La₃Co₇Pd₂ (R-3m)
functional: PBEsol+SOC
total magnetic moment per atom: 0.65 Bohr magnetons per atom

Ga2AlN2As (P3m1)
functional: PET-MAD-S 1.6 (machine-learned potential)
formation energy per atom: -0.49 eV atom⁻¹

YMnFeSi₂ (F222)
functional: GGA-PBEsol
total magnetic moment per atom: 0.51 Bohr magnetons per atom

ordered SrSn₀.₅Ge₀.₅O₃ (C2/m)
functional: r²SCAN
average distance from the Ge site to its 6 nearest neighbors: 1.905 angstrom

Hf₄Ni₄BiSb₃ (Fmm2)
functional: OFR2
density of states within about 0.4 eV of the Fermi energy: 0.584 states/eV per atom

Bi₅GeS₄ (I4/m)
functional: r²SCAN
density of states within about 0.2 eV of the Fermi energy: 0.538 states/eV per atom

C₃₂H₂₂CuN₈O₄S₄ (P1)
functional: PBEsol+D3(BJ)
maximum local spin moment: 0.325 μ_B

EuIn₂ (Imma)
functional: N12
density of states within about 0.4 eV of the Fermi energy: 1.537 states/eV per atom
electron spin polarization in an energy window around E_F: 70.26 %
maximum local spin moment: 6.657 μ_B

PtNi₈ (I4/mmm)
functional: PET-OMat-S (machine-learned potential)
shear modulus (VRH average): 90.32 GPa
aggregate Young's modulus Y (VRH): 236.4 GPa
c11: 350.0 GPa
c12: 103.2 GPa
c13: 167.1 GPa
c33: 281.2 GPa

ordered In₀.₇₅Ga₀.₂₅As₀.₅Sb₀.₅ (Amm2), +2% biaxial strain in the (010) plane
functional: GGA-PBEsol
average volume per atom: 30.7 Å3/atom

MnBAsO (Pmc2₁), at 6 GPa
functional: GGA-PBEsol
total magnetic moment per atom: 0.00 Bohr magnetons per atom

Ge₃Cl₂Br₄ (P-3m1), +2.4% biaxial strain in the (0001) plane
functional: rev-vdW-DF2
orientationally averaged effective hole mass (harmonic average): 1.256 m₀
energy difference ΔE with respect to the unstrained lattice: 4.344 meV per atom
average in-plane normal stress (+ tensile, − compressive): 1.060 GPa

ZrPt2Se6 (C2/m), -1.2% biaxial strain in the (001) plane
functional: PET-MAD-S 1.6+D3(BJ) (machine-learned potential)
energy difference ΔE with respect to the unstrained lattice: 1.635 meV per atom
average in-plane normal stress (+ tensile, − compressive): -0.983 GPa

BeZn₃Te₃S (R3m)
functional: TPSS
average electron effective mass: 0.25 m₀

Ag₂HgSiSTe₃ (Cm)
functional: SevenNet-0 (machine-learned potential)
shear modulus (VRH average): 5.21 GPa
aggregate Young's modulus Y (VRH): 14.39 GPa
Poisson's ratio (Voigt–Reuss–Hill average): 0.380
longitudinal wave speed c_L in a polycrystal: 2.141 km/s
isotropic aggregate V_S: 0.941 km/s
θ_D from elastic constants: 101.4 K

ordered Zr₂.₅Ti₀.₅GaC (Amm2)
functional: r²SCAN
average volume per atom: 17.3 Å3/atom

Rb3CrH6 (Fm-3m)
functional: N12
Poisson's ratio (Voigt–Reuss–Hill average): 0.269
longitudinal wave speed c_L in a polycrystal: 3.482 km/s
isotropic aggregate V_S: 1.959 km/s
θ_D from elastic constants: 252.8 K

As₄Te₅ (P2₁/m), at 1 GPa
functional: HSE06+D3
calculated E_g^dir: 1.324 eV

LaSiTe₃ (P-31m)
functional: DFT-LDA
calculated E_g^dir: 0.910 eV

ordered In₀.₂₅Al₀.₇₅P (Amm2), +1% biaxial strain in the (100) plane
functional: GFN1-xTB (tight binding)
average volume per atom: 23.0 Å3/atom

BeO (Fm-3m)
functional: GGA-PBEsol
relative energy vs. the P42/mnm polymorph: 406.6 meV per atom

Co₂PtNi (Pmma)
functional: MACE-MPA-0 (machine-learned potential)
shear modulus (VRH average): 107.6 GPa
aggregate Young's modulus Y (VRH): 278.4 GPa
Poisson's ratio (Voigt–Reuss–Hill average): 0.294
longitudinal wave speed c_L in a polycrystal: 5.414 km/s
isotropic aggregate V_S: 2.926 km/s
θ_D from elastic constants: 421.5 K

KInO₂ (R-3m)
functional: optPBE-vdW
formation energy per atom: -1.47 eV atom⁻¹

ordered IrAl₀.₅In₀.₅O₄ (P-1)
functional: r²SCAN
density of states within about 0.4 eV of the Fermi energy: 0.442 states/eV per atom